Computed values

## pristine ruthenium (0001) substrate, Si atom (bonded to H and 3 Cl) of intact adsorbed SiHCl3, at a coverage of 0.99/nm²
r2SCAN+rVV10 results
remark: at best metastable, as a reacted form is lower
silicon–hydrogen bond length: 1.47 Å
silicon–chlorine bond length: 2.04 Å
z coordinate relative to the highest non-hydrogen atom of the slab without adsorbate: 3.4 Å

## pristine molybdenum (110) substrate, Si atom (in SiH; bonded to H, and to 4 Mo of the surface) of reacted SiH2 (split into SiH (on Mo) and H (on Mo)), at a coverage of 0.89/nm²
r2SCAN+rVV10 results
remark: other products may be lower
silicon–hydrogen bond length: 1.49 Å
shortest Si–Mo bond length to the surface: 2.43 Å
maximum Si–Mo bond distance to the substrate: 2.92 Å
z coordinate relative to the highest non-hydrogen atom of the slab without adsorbate: 1.8 Å

## hydroxylated α-Al<sub>2</sub>O<sub>3</sub>(0001) surface with 15.3 bridging OH groups per nm², Si atom (in C4H12NSi; bonded to 2 H and N, and to O of the surface) of the adsorbed product of the step O-H* + SiH2(NEt2)2 → O-SiH2(NEt2)* + HNEt2, at a coverage of 0.73/nm²
r2SCAN+rVV10 results
remark: the product may have lower forms
silicon–hydrogen bond length: 1.49 Å
silicon–nitrogen bond length: 1.74 Å
d(Si–O_surf): 1.63 Å
z coordinate relative to the highest non-hydrogen atom of the slab without adsorbate: 1.7 Å

## Si0.5Ge0.5(100)-(2×1), with one H on each dimer atom, surface Si atom (bonded to H, Si and Ge, and to C of the adsorbate; level with the adsorbate-free surface's top heavy atom) beside reacted GaMe3 (split into C2H6Ga (on Ge) and CH3 (on Si)), coverage 0.82 per nm²
r2SCAN+rVV10 results
remark: one random arrangement of the alloy; other products may be lower
silicon–hydrogen bond length: 1.49 Å
Si–Si bond length: 2.35 Å
silicon–germanium bond length: 2.40 Å
r(Si_surf–C_ads): 1.89 Å

## gaseous diethoxy(methyl)silane (SiHMe(OEt)2), Si atom (bonded to H, 2 O and C), gas phase, single molecule
r2SCAN+rVV10 results
silicon–hydrogen bond length: 1.48 Å
silicon–oxygen bond length: 1.64 Å
silicon–carbon bond length: 1.85 Å

## H-terminated Si(100)-(2×1) (one H per dimer atom), surface Si atom (bonded to H and 2 Si, and to C of the adsorbate; 0.1 Å above the adsorbate-free surface's top heavy atom) beside reacted GaMe3 (split into C2H6Ga (on Si) and CH3 (on Si)), at a coverage of 0.85/nm²
r2SCAN+rVV10 results
remark: other products may be lower
silicon–hydrogen bond length: 1.49 Å
minimum Si–Si bond length: 2.35 Å
maximum Si–Si bond length: 2.36 Å
r(Si_surf–C_ads): 1.89 Å

## CuAu-I ordered In<sub>0.5</sub>Ga<sub>0.5</sub>As, hydrogen in an interstitial position adjacent to substitutional silicon on the gallium site (H<sub>i</sub>–Si<sub>Ga</sub>), layer-by-layer In/Ga ordering on (001) in place of the nearly random real alloy, charge q = 0, Cs-symmetric
HSE06 at r2SCAN's lattice results
Si–H bond length at the defect (64-site supercell, single k-point): 1.518 Å

## amorphous SiO<sub>2</sub> surface with OH at an areal density of 4.1 nm⁻², Si atom (bonded to 2 H, and to O of the surface) of intact adsorbed SiH2, at a coverage of 0.69/nm²
r2SCAN+rVV10 results
remark: one small patch, and a learned potential made the glass; the surface is metastable, as it has a lower form; at best metastable, as a reacted form is lower
silicon–hydrogen bond length: 1.51 Å
d(Si–O_surf): 1.99 Å
z coordinate relative to the highest non-hydrogen atom of the slab without adsorbate: -0.3 Å

## gaseous trimethylsilane (SiHMe3), Si atom (bonded to H and 3 C), isolated molecule
r2SCAN+rVV10 results
silicon–hydrogen bond length: 1.49 Å
silicon–carbon bond length: 1.87 Å

## polar orthorhombic HfO<sub>2</sub> [Pca2<sub>1</sub>, orthorhombic], hydrogen in an interstitial position adjacent to substitutional silicon on the hafnium site (H<sub>i</sub>–Si<sub>Hf</sub>), C1 geometry, q = -1
PBEsol at r2SCAN's lattice results
bond length r(Si–H) in the defect centre: 1.421 Å

## bare (0001) face of beta-Si<sub>3</sub>N<sub>4</sub>, surface Si atom (bonded to H and 3 N; 0.2 Å below the adsorbate-free surface's top heavy atom) beside reacted EtSH (split into C2H5S (on N and Si) and H (on Si)), at a coverage of 0.67/nm²
r2SCAN+rVV10 results
remark: the surface is metastable, as it has a lower form; other products may be lower
silicon–hydrogen bond length: 1.46 Å
smallest bonded Si–N distance: 1.73 Å
maximum Si–N bond length: 1.79 Å

## clean NiSi(010) surface (indexed in Pnma with b as the shortest axis), surface Si atom (bonded to H, 4 Ni and Si; 0.1 Å above the adsorbate-free surface's top heavy atom) beside reacted HF (split into F (on Si) and H (on Si)), at a coverage of 0.89/nm²
r2SCAN+rVV10 results
remark: the thin slab distorts; the surface is metastable, as it has a lower form; other products may be lower
silicon–hydrogen bond length: 1.49 Å
smallest bonded Si–Ni distance: 2.27 Å
maximum Si–Ni bond length: 2.46 Å
Si–Si bond length: 2.46 Å

## clean RuAl(110), Si atom (in SiH; bonded to H, and to 2 Ru of the surface; one of 2 alike) of reacted Si2H6 (split into 2 × SiH (on Ru) and 4 × H (on Ru)), at a coverage of 1.00/nm²
r2SCAN+rVV10 results
remark: other products may be lower
silicon–hydrogen bond length: 1.50 Å
d(Si–Ru_surf): 2.27 Å
z coordinate relative to the highest non-hydrogen atom of the slab without adsorbate: 1.8 Å

## bare Ir(111), Si atom (in H3NSi3; bonded to H and N, and to 3 Ir of the surface) of reacted trisilylamine (split into H3NSi3 (on Ir) and 6 × H (on Ir)), coverage 0.98 per nm²
r2SCAN+rVV10 results
remark: other products may be lower
silicon–hydrogen bond length: 1.48 Å
silicon–nitrogen bond length: 1.82 Å
shortest Si–Ir bond length to the surface: 2.32 Å
maximum Si–Ir bond distance to the substrate: 2.65 Å
z coordinate relative to the highest non-hydrogen atom of the slab without adsorbate: 1.9 Å

## bare a-InGaZnO<sub>4</sub>, Si atom (in H8NSi3; bonded to 3 H and N; Si-N 1.80 Å) of reacted trisilylamine (split into H8NSi3 (on O and Zn) and H (on Ga)), at a coverage of 0.86/nm²
r2SCAN+rVV10 results
remark: one small patch, and a learned potential made the glass; other products may be lower
silicon–hydrogen bond length: 1.48 Å
z coordinate relative to the highest non-hydrogen atom of the slab without adsorbate: 1.1 Å

## bare C54-TiSi2(001), surface Si atom (bonded to H, 2 Si and 4 Ti; level with the adsorbate-free surface's top heavy atom) beside reacted PH3 (split into PH2 (on Si and Ti) and H (on Si and Ti)), coverage 0.64 per nm²
r2SCAN+rVV10 results
remark: the thin slab distorts; the surface is metastable, as it has a lower form; other products may be lower
silicon–hydrogen bond length: 1.64 Å
minimum Si–Si bond length: 2.53 Å
maximum Si–Si bond length: 2.56 Å
smallest bonded Si–Ti distance: 2.61 Å
maximum Si–Ti bond length: 2.95 Å

## CoSi<sub>2</sub>(111) (bare, Si-Co-Si termination), Si atom (bonded to H and 3 N) of intact adsorbed SiH(NMe2)3, at a coverage of 0.91/nm²
r2SCAN+rVV10 results
remark: at best metastable, as a reacted form is lower
silicon–hydrogen bond length: 1.46 Å
smallest bonded Si–N distance: 1.71 Å
maximum Si–N bond length: 1.81 Å
z coordinate relative to the highest non-hydrogen atom of the slab without adsorbate: 2.7 Å

## clean AlN(10-10), Si atom (in C2H7Si; bonded to H and 2 C, and to N of the surface) of reacted SiHMe3 (split into C2H7Si (on Al and N) and CH3 (on Al)), at a coverage of 1.08/nm²
r2SCAN+rVV10 results
remark: other products may be lower
silicon–hydrogen bond length: 1.58 Å
silicon–carbon bond length: 1.86 Å
d(Si–N_surf): 1.74 Å
z coordinate relative to the highest non-hydrogen atom of the slab without adsorbate: 1.7 Å

## monoclinic ZrO<sub>2</sub> [P2<sub>1</sub>/c, monoclinic], hydrogen in an interstitial position adjacent to substitutional silicon on the zirconium site (H<sub>i</sub>–Si<sub>Zr</sub>), C1 geometry, q = -1
RPBE at r2SCAN's lattice results
bond length r(Si–H) in the defect centre: 1.409 Å

## pristine cobalt (0001) substrate, Si atom (in H5NSi3; bonded to H and N, and to 3 Co of the surface) of reacted trisilylamine (split into H8NSi3 (on Co) and H (on Co)), at a coverage of 1.19/nm²
r2SCAN+rVV10 results
remark: other products may be lower
silicon–hydrogen bond length: 1.48 Å
silicon–nitrogen bond length: 1.79 Å
shortest Si–Co bond length to the surface: 2.27 Å
maximum Si–Co bond distance to the substrate: 2.66 Å
z coordinate relative to the highest non-hydrogen atom of the slab without adsorbate: 2.0 Å

## pristine copper (111) substrate, Si atom (in Cl2HSi; bonded to H and 2 Cl, and to 3 Cu of the surface) of reacted SiHCl3 (split into Cl2HSi (on Cu) and Cl (on Cu)), at a coverage of 1.14/nm²
r2SCAN+rVV10 results
remark: other products may be lower
silicon–hydrogen bond length: 1.60 Å
smallest bonded Si–Cl distance: 2.06 Å
maximum Si–Cl bond length: 2.09 Å
shortest Si–Cu bond length to the surface: 2.27 Å
maximum Si–Cu bond distance to the substrate: 2.83 Å
z coordinate relative to the highest non-hydrogen atom of the slab without adsorbate: 1.9 Å

## bare Rh(111), Si atom (in SiH; bonded to H, and to 3 Rh of the surface) of reacted SiH4 (split into SiH (on Rh) and 3 × H (on Rh)), coverage 1.01 per nm²
r2SCAN+rVV10 results
remark: other products may be lower
silicon–hydrogen bond length: 1.49 Å
d(Si–Rh_surf): 2.28 Å
z coordinate relative to the highest non-hydrogen atom of the slab without adsorbate: 1.7 Å

## bare Ge(100), with buckled dimers (p(2×2)), Si atom (in H2ISi; bonded to 2 H and I, and to Ge of the surface) of reacted SiH2I2 (split into H2ISi (on Ge) and I (on Ge)), coverage 0.78 per nm²
r2SCAN+rVV10 results
remark: other products may be lower
silicon–hydrogen bond length: 1.48 Å
silicon–iodine bond length: 2.55 Å
d(Si–Ge_surf): 2.38 Å
z coordinate relative to the highest non-hydrogen atom of the slab without adsorbate: 1.6 Å

## clean NiAl(110), Si atom (bonded to H and Cl, and to 2 Ni of the surface) of intact adsorbed SiH3Cl, at a coverage of 1.08/nm²
r2SCAN+rVV10 results
remark: partly dissociated, with a bond stretched by over 18%; at best metastable, as a reacted form is lower
silicon–hydrogen bond length: 1.48 Å
silicon–chlorine bond length: 2.10 Å
d(Si–Ni_surf): 2.27 Å
z coordinate relative to the highest non-hydrogen atom of the slab without adsorbate: 1.8 Å